First-principles data

With DD-PBE0 on HSE06 geometries, we obtain for B on Si's site next to Sc on Si's site in 4H-SiC in P63mc (4H polytype, charge -1, spin 1/2, on the hexagonal site of Si and the quasi-cubic site of Si, about Cs symmetry, nucleus: Si with 4 C at 1.87 to 1.89 Å, 4.53 Å from the atom with the most spin, mean of 2 alike) (remark: the isotropic part lacks core polarization) a ²⁹Si a<sub>iso</sub> of -8.64 MHz and a ²⁹Si anisotropic HFCC A<sub>aniso</sub> (A∥ = A<sub>iso</sub> + 2A_aniso) of -2.10 MHz.

Calculations on Cu<sub>i</sub> in Si (charge 0, spin 1/2, about Td symmetry, nucleus: Si with 4 Si at 2.35 to 2.36 Å, 4.78 Å from the atom with the most spin, mean of 4 alike) with r2SCAN on HSE06 geometries (remark: probably depends on the cell's size; the isotropic part lacks core polarization) yield a ²⁹Si a<sub>iso</sub> of -65.4 MHz and a ²⁹Si anisotropic HFCC A<sub>aniso</sub> (A∥ = A<sub>iso</sub> + 2A_aniso) of -2.32 MHz.